DFT results

rev-vdW-DF2 run on CuCl adsorbed on Al-terminated θ-CuAl2(001) precovered with 2.7 Al per nm², 1.46 nm² cell (remark: the surface itself rearranges; an adsorbed state may be short-lived) finished: shortest adsorbate-to-substrate Cu–Al bond distance = 2.44 Å, shortest adsorbate-to-substrate Cl–Al bond distance = 2.23 Å, r(Cu–Cl) within the adsorbate = 2.44 Å
PBEsol on HSE06 geometries run on m-zirconium(IV) oxide, substitutional Mg on the Zr site (MgZr), charge -1, spin 1/2, about C1 symmetry (remark: this charge is never the stable one) finished: total net spin on magnesium atoms = 0.00 electrons, total net spin on oxygen atoms = 1.04 electrons, total net spin on zirconium atoms = -0.04 electrons
BEEF-vdW on rescaled rev-vdW-DF2 geometries run on single Ga-for-W substitution 1.2 Å under the terminating Si plane of tetragonal WSi2(112), Ga relaxes off the site (remark: the same calculation in rev-vdW-DF2 missed its lab check on pure metals) finished: reaction energy of Ga-for-W substitution by GaH3 gas, with 3/2 H2(g) and solid W as by-products = 0.84 eV, impurity segregation energy, E(this site) − E(same site type 5.1 Å deep) = -1.09 eV
r2SCAN run on amorphous InGaZnO4, O atom (neighbours Ga at 1.93 Å (which has 5 O), In at 2.22 Å (5 O), In at 2.27 Å (4 O), In at 2.34 Å (6 O); 2.65 Å from the defect) at an O vacancy (charge +1; the missing O was bonded to 1 In and 3 Zn; nearest metals Zn at 2.0 Å, In at 2.1 Å, Zn at 2.2 Å, Zn at 2.5 Å and Zn at 3.4 Å) (remark: not checked against measurements; a learned potential made the glass; it may ionize in a larger cell; this form is never the stable one in HSE06) finished: ¹⁷O Fermi contact term = -87.0 MHz, smallest-magnitude principal value of the ¹⁷O hyperfine tensor = -77.0 MHz, principal value of A(¹⁷O) with the second-largest magnitude = -77.0 MHz, ¹⁷O hyperfine principal value (largest in magnitude) = -105 MHz